| Compound | Space group | Case | Functional | Remark | Result | lab value |
|---|---|---|---|---|---|---|
| tetragonal RuNbO4 | I41md | - | PBEsol | doubtful | mean atomic volume 11.0 A^3/atom | - |
| orthorhombic Pt5Zn2Al(100) | Pbam | 8.1 Å film | HSE06 | - | workfunction 4.82 eV | - |
| rhombohedral YSc2Pd4In(10-10) | R-3m | 6.7 Å film | r²SCAN | - | workfunction 3.40 eV | - |
| stannite Cu2ZnGeS4 | I-42m | Pd substituting for Zn, 1 in 5 | HSE06 | - | theoretical maximum gap around the Fermi energy 0.905 eV; theoretical occupied-unoccupied gap 0.353 eV | undoped Cu2ZnGeS4 (stannite, I-42m): band gap = 2.25 eV (300 K, direct) |
| hexagonal LuAuIn(10-10) | P-62m | 20.0 Å film | PBEsol | - | surface formation energy 1.43 J/m² | - |
| Cd6S2Se3Te | Pm | neutral Cd interstitial, 24-atom cell, from the pure elements | SevenNet-0 (machine-learned potential) | - | defect formation energy 1.01 eV | - |
| NbIr | P4/mmm | Sc substituting for Nb, 1 in 16 | TASK | - | average DOS within approximately ±0.4 eV of the Fermi level 0.756 states/eV per atom | - |
| FeB-type zirconium monogermanide(110) | - | 6.8 Å film | HISS+SOC | - | average DOS within approximately ±0.2 eV of the Fermi level 0.399 states/eV per atom | - |
| CaNiSi2 | - | (11-20)-oriented film, about 8 Å thick (on the ordered crystal's own axes), with La for the outermost Ca | HSE06 | - | average DOS within approximately ±0.2 eV of the Fermi level 0.314 states/eV per atom | - |
| KNa2Sb | - | (110)-oriented film, about 8 Å thick, with Ag for the outermost Na | PBEsol | - | mean nearest-neighbour distance 3.095 Å; out-of-plane distance between the outermost atoms 6.251 Å; nearest-neighbour distance from a substitution site to the rest of the slab 2.966 Å | - |
| tetragonal Mo5Cr4 | I4/mmm | neutral Mo vacancy (VMo) (8-fold site), 27-atom cell, Cr-rich | HSE06 | doubtful: it includes the strain energy of another functional's geometry | defect formation energy 4.32 eV | - |
| monoclinic MoPAs | C2/m | - | r²SCAN | - | closest atom–atom distance 2.260 Å | - |